Computed values

- orthorhombic CaLaNiRh [Amm2, No. 38]: r2SCAN field gradient Vzz (Rh) 5.55 ×10²¹ V/m², field gradient's asymmetry (Rh) 0.94
- AlRhF6 [R-3]: r2SCAN field gradient Vzz (Al) -0.172 ×10²¹ V/m², field gradient's asymmetry (Al) 0.00, quadrupole coupling size (Al) 0.610 MHz, highest NQR line (Al) 0.183 MHz, field gradient Vzz (Rh) 0.035 ×10²¹ V/m², field gradient's asymmetry (Rh) 0.00